Calculated properties

* Ag2Au6Ga2Sb (space group Cm): DFT (PBEsol) (remark: doubtful) formation energy referenced to the C2/m phases of Au8Ga2Sb and Ag8Ga2Sb -22.44 meV/atom